DFT results

Sc2MgSnC in P4/mmm by r2SCAN meta-GGA -> Mg–C nearest-neighbor distance 2.19 angstrom, Sc–C nearest-neighbor distance 2.27 angstrom, Sc–Sn nearest-neighbor distance 3.15 angstrom
Ga3Pt2RhSc3 in No. 189 by r2SCAN meta-GGA -> Rh–Ga nearest-neighbor distance 2.59 angstrom, Pt–Ga nearest-neighbor distance 2.68 angstrom, Sc–Pt nearest-neighbor distance 2.79 angstrom